Calculated properties

[r2SCAN-D4//ωB97X-D3(BJ)] gas-phase dissociative ionization e⁻ + SiH2(NHMe2) → SiH(NHMe2)⁺ + H + 2 e⁻ (remark: not checked against measurements): thermochemical onset at 0 K = 9.46 eV